Computed values

* orthorhombic Ta6WMo5 intermetallic (Immm): BEEF-vdW (remark: doubtful: it includes the strain energy of another functional's geometry) heat of formation -0.17 eV per atom
* InSbGeTe4 (R3m), sheet, 1 layer: rev-vdW-DF2 heat of formation -0.11 eV per atom